When aqueous [Cd(OH)2(H2O)3] (distorted square pyramidal, singlet) is calculated with ωB97M-V/SMD//B3LYP-D4 with no outer waters, the Cd–OH Wiberg bond index is 0.27, the smallest Wiberg bond order among the Cd–OH2 bonds is 0.06 and the maximum Cd–OH₂ Wiberg bond index is 0.07.